{"formula": "trigonal W₂NaRb₃O₈", "sg": "P-3m1, No. 164", "xc": "DFT (r2SCAN)", "Vzz(Na) [×10²¹ V/m²]": -0.64, "electric field gradient asymmetry η at the sodium nucleus": 0.00, "magnitude of the Na quadrupole coupling constant [MHz]": 1.62, "highest Na NQR frequency [MHz]": 0.809, "Vzz(W) [×10²¹ V/m²]": -10.1, "electric field gradient asymmetry η at the tungsten nucleus": 0.00}
{"formula": "cubic BaNa₆I₈", "sg": "Fm-3m, No. 225", "xc": "r²SCAN+rVV10", "Vzz(Na) [×10²¹ V/m²]": -0.105, "electric field gradient asymmetry η at the sodium nucleus": 0.79, "magnitude of the Na quadrupole coupling constant [MHz]": 0.265, "highest Na NQR frequency [MHz]": 0.146, "Vzz(Ba) [×10²¹ V/m²]": 0.00}
{"formula": "RaHfTeO6", "sg": "P-31c", "xc": "DFT (r2SCAN)", "Vzz(Te) [×10²¹ V/m²]": -0.162, "electric field gradient asymmetry η at the tellurium nucleus": 0.00, "Vzz(O) [×10²¹ V/m²]": 10.0, "electric field gradient asymmetry η at the oxygen nucleus": 0.12, "magnitude of the O quadrupole coupling constant [MHz]": 6.19, "highest O NQR frequency [MHz]": 1.85}
{"formula": "tetragonal Ga₃InZn₄Ca₂", "sg": "P-4m2, No. 115", "xc": "DFT (r2SCAN)", "Vzz(Ca) [×10²¹ V/m²]": 1.27, "electric field gradient asymmetry η at the calcium nucleus": 0.08, "magnitude of the Ca quadrupole coupling constant [MHz]": 1.26, "highest Ca NQR frequency [MHz]": 0.269, "Vzz(In) [×10²¹ V/m²]": -7.89, "electric field gradient asymmetry η at the indium nucleus": 0.00}
{"formula": "triclinic MnRb₂GeI₆", "sg": "P1, No. 1", "xc": "r²SCAN+U+rVV10", "Vzz(Mn) [×10²¹ V/m²]": -1.44, "electric field gradient asymmetry η at the manganese nucleus": 0.29, "magnitude of the Mn quadrupole coupling constant [MHz]": 11.5, "highest Mn NQR frequency [MHz]": 3.39, "Vzz(Ge) [×10²¹ V/m²]": 9.04, "electric field gradient asymmetry η at the germanium nucleus": 0.42}
{"formula": "Ba2RhN", "sg": "I-42d", "xc": "r²SCAN+rVV10", "Vzz(N) [×10²¹ V/m²]": -3.57, "electric field gradient asymmetry η at the nitrogen nucleus": 0.00, "magnitude of the N quadrupole coupling constant [MHz]": 1.77, "highest N NQR frequency [MHz]": 1.33}
{"formula": "orthorhombic V₃OF₇", "sg": "C222₁, No. 20", "xc": "r²SCAN+U", "Vzz(O) [×10²¹ V/m²]": -2.84, "electric field gradient asymmetry η at the oxygen nucleus": 0.34, "magnitude of the O quadrupole coupling constant [MHz]": 1.76, "highest O NQR frequency [MHz]": 0.516}
{"formula": "rhombohedral RbNpO₁₁N₃", "sg": "R-3c, No. 167", "xc": "r²SCAN+U", "Vzz(Rb) [×10²¹ V/m²]": -3.29, "electric field gradient asymmetry η at the rubidium nucleus": 0.04, "magnitude of the Rb quadrupole coupling constant [MHz]": 10.6, "highest Rb NQR frequency [MHz]": 5.31, "Vzz(N) [×10²¹ V/m²]": 0.77, "electric field gradient asymmetry η at the nitrogen nucleus": 0.48}
{"formula": "tetragonal La₅TlTe₄", "sg": "I4/m, No. 87", "xc": "r²SCAN+rVV10", "Vzz(Tl) [×10²¹ V/m²]": 8.65, "electric field gradient asymmetry η at the thallium nucleus": 0.00, "Vzz(Te) [×10²¹ V/m²]": 2.74, "electric field gradient asymmetry η at the tellurium nucleus": 0.47}
{"formula": "monoclinic Nb₄Ti₂Si₃C₃", "sg": "C2/c, No. 15", "xc": "DFT (r2SCAN)", "Vzz(Ti) [×10²¹ V/m²]": -0.40, "electric field gradient asymmetry η at the titanium nucleus": 0.27, "magnitude of the Ti quadrupole coupling constant [MHz]": 2.40, "highest Ti NQR frequency [MHz]": 0.510}
{"formula": "orthorhombic AlInSr₂O₅", "sg": "Cmc2₁, No. 36", "xc": "DFT (r2SCAN)", "Vzz(In) [×10²¹ V/m²]": 4.23, "electric field gradient asymmetry η at the indium nucleus": 0.90, "magnitude of the In quadrupole coupling constant [MHz]": 78.9, "highest In NQR frequency [MHz]": 12.2, "Vzz(Al) [×10²¹ V/m²]": 2.35, "electric field gradient asymmetry η at the aluminum nucleus": 0.45}
{"formula": "orthorhombic AlZn₂Cu", "sg": "Pmmn, No. 59", "xc": "DFT (r2SCAN)", "Vzz(Cu) [×10²¹ V/m²]": 1.12, "electric field gradient asymmetry η at the copper nucleus": 0.47, "magnitude of the Cu quadrupole coupling constant [MHz]": 5.94, "highest Cu NQR frequency [MHz]": 3.08, "Vzz(Zn) [×10²¹ V/m²]": 2.22, "electric field gradient asymmetry η at the zinc nucleus": 0.29}
{"formula": "tetragonal VCs₄Te₄", "sg": "P4₂/nmc, No. 137", "xc": "r²SCAN+rVV10", "Vzz(Cs) [×10²¹ V/m²]": 3.60, "electric field gradient asymmetry η at the cesium nucleus": 0.05, "magnitude of the Cs quadrupole coupling constant [MHz]": 0.298, "highest Cs NQR frequency [MHz]": 0.064, "Vzz(V) [×10²¹ V/m²]": -5.54, "electric field gradient asymmetry η at the vanadium nucleus": 0.00}
{"formula": "tetragonal Cu₂CeLaO₂Te₂", "sg": "P4mm, No. 99", "xc": "DFT (r2SCAN)", "Vzz(La) [×10²¹ V/m²]": 9.62, "electric field gradient asymmetry η at the lanthanum nucleus": 0.00, "magnitude of the La quadrupole coupling constant [MHz]": 47.9, "highest La NQR frequency [MHz]": 10.3, "Vzz(Cu) [×10²¹ V/m²]": -0.57, "electric field gradient asymmetry η at the copper nucleus": 0.54}
{"formula": "tetragonal Sn₂GaY", "sg": "P4/mmm, No. 123", "xc": "DFT (r2SCAN)", "Vzz(Y) [×10²¹ V/m²]": 0.49, "electric field gradient asymmetry η at the yttrium nucleus": 0.00, "Vzz(Ga) [×10²¹ V/m²]": 6.62, "electric field gradient asymmetry η at the gallium nucleus": 0.00, "magnitude of the Ga quadrupole coupling constant [MHz]": 27.4, "highest Ga NQR frequency [MHz]": 13.7}
{"formula": "monoclinic Pt₅Ba₂Si₄", "sg": "C2/m, No. 12", "xc": "DFT (r2SCAN)", "Vzz(Ba) [×10²¹ V/m²]": 9.93, "electric field gradient asymmetry η at the barium nucleus": 0.31, "magnitude of the Ba quadrupole coupling constant [MHz]": 56.7, "highest Ba NQR frequency [MHz]": 28.8}
{"formula": "hexagonal Pd₃Fe", "sg": "P6₃/mmc, No. 194", "xc": "DFT (r2SCAN)", "Vzz(Fe) [×10²¹ V/m²]": -1.45, "electric field gradient asymmetry η at the iron nucleus": 0.00, "Vzz(Pd) [×10²¹ V/m²]": 1.59, "electric field gradient asymmetry η at the palladium nucleus": 0.72, "magnitude of the Pd quadrupole coupling constant [MHz]": 25.4, "highest Pd NQR frequency [MHz]": 7.04}
{"formula": "triclinic LiSiH₆I", "sg": "P1, No. 1", "xc": "r²SCAN+rVV10", "Vzz(I) [×10²¹ V/m²]": -12.2, "electric field gradient asymmetry η at the iodine nucleus": 0.15, "magnitude of the I quadrupole coupling constant [MHz]": 203, "highest I NQR frequency [MHz]": 60.6}
{"formula": "triclinic C₁₅H₁₆N₂S", "sg": "P-1, No. 2", "xc": "r²SCAN+rVV10", "Vzz(S) [×10²¹ V/m²]": 21.6, "electric field gradient asymmetry η at the sulfur nucleus": 0.56, "magnitude of the S quadrupole coupling constant [MHz]": 36.2, "highest S NQR frequency [MHz]": 19.0}
{"formula": "KCdNpBr6", "sg": "P-31c", "xc": "r²SCAN+U", "Vzz(K) [×10²¹ V/m²]": -0.22, "electric field gradient asymmetry η at the potassium nucleus": 0.41, "magnitude of the K quadrupole coupling constant [MHz]": 0.319, "highest K NQR frequency [MHz]": 0.164, "Vzz(Cd) [×10²¹ V/m²]": -0.45, "electric field gradient asymmetry η at the cadmium nucleus": 0.83}
{"formula": "monoclinic MnLiP₂O₇", "sg": "C2, No. 5", "xc": "r²SCAN+U", "Vzz(Li) [×10²¹ V/m²]": 0.25, "electric field gradient asymmetry η at the lithium nucleus": 0.34, "magnitude of the Li quadrupole coupling constant [MHz]": 0.238, "highest Li NQR frequency [MHz]": 0.122, "Vzz(Mn) [×10²¹ V/m²]": -4.68, "electric field gradient asymmetry η at the manganese nucleus": 0.11}
{"formula": "V(PO4)F", "sg": "C2/c", "xc": "r²SCAN+U", "Vzz(V) [×10²¹ V/m²]": -5.52, "electric field gradient asymmetry η at the vanadium nucleus": 0.37, "magnitude of the V quadrupole coupling constant [MHz]": 6.94, "highest V NQR frequency [MHz]": 1.47, "Vzz(P) [×10²¹ V/m²]": -0.85, "electric field gradient asymmetry η at the phosphorus nucleus": 0.74}
{"formula": "orthorhombic CuK₂Br₃", "sg": "Pnma, No. 62", "xc": "r²SCAN+rVV10", "Vzz(Cu) [×10²¹ V/m²]": -1.66, "electric field gradient asymmetry η at the copper nucleus": 0.63, "magnitude of the Cu quadrupole coupling constant [MHz]": 8.83, "highest Cu NQR frequency [MHz]": 4.70}
{"formula": "tetragonal AlMg₂AgTe₄", "sg": "I-42m, No. 121", "xc": "r²SCAN+rVV10", "Vzz(Ag) [×10²¹ V/m²]": 3.01, "electric field gradient asymmetry η at the silver nucleus": 0.00, "Vzz(Mg) [×10²¹ V/m²]": -0.021, "electric field gradient asymmetry η at the magnesium nucleus": 0.00, "magnitude of the Mg quadrupole coupling constant [MHz]": 0.099, "highest Mg NQR frequency [MHz]": 0.030}